formula & symmetry & case & functional & remark & base-10 logarithm of the solid solubility of helium at 100 °C in atoms per matrix atom & base-10 logarithm of the solid solubility of helium at 400 °C in atoms per matrix atom & base-10 logarithm of the solid solubility of helium at 800 °C in atoms per matrix atom \\
\hline
IrSi & Pnma & interstitial He, under 1 bar of He, if no compound forms & RPBE on rescaled r2SCAN geometries & not checked against measurements & -54.6 & -33.4 & -23.5 \\